Simulation summary

DFT (r2SCAN) run on HfV3C2As2 (No. 156) finished: mean net atomic charge of Hf from Bader analysis = 1.72 e, mean net atomic charge of V from Bader analysis = 1.36 e, mean net atomic charge of C from Bader analysis = -1.86 e, mean net atomic charge of As from Bader analysis = -1.03 e
DFT (r2SCAN) run on ScIrPdIn (No. 216) finished: mean net atomic charge of Sc from Bader analysis = 1.64 e, mean net atomic charge of Ir from Bader analysis = -1.49 e, mean net atomic charge of Pd from Bader analysis = -0.73 e, mean net atomic charge of In from Bader analysis = 0.58 e
r2SCAN+U run on CuZn2F6 (No. 136) finished: mean net atomic charge of Cu from Bader analysis = 1.47 e, mean net atomic charge of Zn from Bader analysis = 1.53 e, mean net atomic charge of F from Bader analysis = -0.76 e
DFT (r2SCAN) run on LaTi2Zn9 (No. 166) finished: mean net atomic charge of La from Bader analysis = 1.33 e, mean net atomic charge of Ti from Bader analysis = 1.11 e, mean net atomic charge of Zn from Bader analysis = -0.40 e